We ran r²SCAN+SOC on SiWO5 in I4mm (at 9 GPa) and found that its computed band-gap energy is 2.1 eV.